| Compound | Space group | System | Method | Calculated smallest direct gap [eV] |
|---|---|---|---|---|
| IrPTe | Pbca | (001) surface, 18.3 Å film | DFT-LDA | 0.787 |